Computed values

r2SCAN+D4 gives Cr2O3 in R-3c an a-axis lattice constant of 4.929 Å and a length of lattice vector c of 13.605 Å. Experiment gives it a = 4.961 Å (corundum, 298 K).